First-principles data

With r2SCAN meta-GGA, we obtain for CeAg2Ge2 [I4/mmm] a bulk resistivity times mean free path along the axis where the product is largest of 24.8 ×10⁻¹⁶ Ω m² and a transport spin polarization of -18 %.
With r²SCAN shifted to the HSE06 gap+SOC, we obtain for Ac$_{3}$CeK$_{3}$O$_{8}$ [R$\bar{3}$m] a direct-transition absorption onset at α = 1 × 10⁴ cm⁻¹ of 4.41 eV, a calculated E$_{onset}$ − E$_{g}$ of 0.47 eV, a direct-transition absorption onset at α = 10 × 10⁴ cm⁻¹ of 4.96 eV, an absorption coefficient at 589 nm from direct transitions of 0.00 per μm and a limiting efficiency of a 0.5-micrometre-thick solar cell based on the direct absorption spectrum of 0.0 %.
With r2SCAN meta-GGA, we obtain for Cu$_{4}$ScLa [P6/mmm] a bulk modulus of 86 GPa.
With r²SCAN+U, we obtain for NpMg$_{2}$CaO$_{6}$ [R3] an absolute difference between majority- and minority-spin VBM energies of 0.10 eV and an energy of the other spin channel's band edge above the conduction band minimum of 0.15 eV.
With r2SCAN meta-GGA, we obtain for ZrRu2 [P63/mmc] an ε″ (interband, 0.5 eV) of 105, an ε″ (interband, 0.75 eV) of 81, an ε″ (interband, 1 eV) of 74, an ε″ (interband, 1.25 eV) of 60, an ε″ (interband, 1.5 eV) of 50 and an ε″ (interband, 2 eV) of 40.
With r²SCAN+rVV10, we obtain for cesium tetraiodozincate (Cs$_{2}$ZnI$_{4}$) [Pnma] a number of electrons in occupied 5p states per Cs atom of 6.0, a cesium 5p band centre (filled states only, valence band top at zero) of -7.40 eV, a number of electrons in occupied 3d states per Zn atom of 10, a zinc 3d band centre (filled states only, valence band top at zero) of -5.97 eV, a number of electrons in occupied 5p states per I atom of 5.6 and an iodine 5p band centre (filled states only, valence band top at zero) of -1.13 eV.
Calculations on Cs2CeY2S6 [C2/m] with HSE06 hybrid DFT yield a calculated smallest direct gap of 2.60 eV and a calculated energy gap including spin-orbit interaction of 2.49 eV.
With r2SCAN meta-GGA, we obtain for L10 PtCr [P4/mmm] a real part of the dielectric constant at a wavelength of 633 nm of 12 and an imaginary part of the dielectric function at 633 nm of 19.
With r2SCAN meta-GGA, we obtain for Mg$_{4}$Ca$_{5}$ [C2/m] a stiffness matrix element C$_{46}$ of -4.8 GPa.
With r2SCAN meta-GGA, we obtain for La$_{4}$Ge$_{2}$Bi [I$\bar{4}$2d] a net spin magnetic moment including spin–orbit interaction of 0.65 μB per formula unit.
Calculations on Sn$_{2}$MgSrSe$_{4}$ [P2/m] with r²SCAN+rVV10 yield an electron effective mass at 6° from the a axis of 0.20 m_0, an effective electron mass at 6° to the ab-plane normal of 0.31 m_0 and a m$_{e}$*[010] of 0.33 m_0.
Calculations on Ag$_{2}$PtPdBa$_{8}$ [P2/m] with r2SCAN meta-GGA yield a partial DOS of Ba 5d states at E$_{F}$ per eV and Ba atom of 0.63, a partial DOS of Pd 4d states at E$_{F}$ per eV and Pd atom of 0.041, a partial DOS of Pt 5d states at E$_{F}$ per eV and Pt atom of 0.044 and a partial DOS of Ag 4d states at E$_{F}$ per eV and Ag atom of 0.015.